First-principles data

* O-modified TiN(100) (N → 2 O, 11.2 per nm²), initially bare, recoil ejection of O from the surface, O recoil perpendicular to and away from the surface, site 0.08 Å below the outermost atom, 2 O–Ti surface bonds, cell area 0.71 nm², 0 K: r²SCAN molecular dynamics (remark: not checked against measurements) estimated kinetic energy remaining in the outward motion of O once free of the surface, given a recoil of 11.31 eV 0.16 eV, estimated kinetic energy remaining in the outward motion of O once free of the surface, given a recoil of 13.15 eV 2.60 eV
* fluorinated α-Al2O3(0001), with 15.3 bridging F per nm², then modified (O replaced by 2 F: 0.7 per nm²), recoil ejection of O from the surface, O recoil perpendicular to and away from the surface, site 4.54 Å below the outermost atom, 3 O–Al surface bonds, cell area 1.37 nm², 0 K: r²SCAN molecular dynamics (remark: not checked against measurements) estimated kinetic energy remaining in the outward motion of O once free of the surface, given a recoil of 25.16 eV 1.35 eV, estimated kinetic energy remaining in the outward motion of O once free of the surface, given a recoil of 25.95 eV 2.25 eV, estimated kinetic energy remaining in the outward motion of O once free of the surface, given a recoil of 29.35 eV 5.39 eV, estimated kinetic energy remaining in the outward motion of O once free of the surface, given a recoil of 35.56 eV 11.92 eV
* O-modified W(110) (14.2 O nm⁻² added to the bare surface), recoil ejection of O from the surface, O recoil perpendicular to and away from the surface, outermost site, 3 O–W surface bonds, cell area 0.85 nm², 0 K: r²SCAN molecular dynamics (remark: not checked against measurements) estimated kinetic energy remaining in the outward motion of O once free of the surface, given a recoil of 7.217 eV 0.24 eV, estimated kinetic energy remaining in the outward motion of O once free of the surface, given a recoil of 9.764 eV 2.84 eV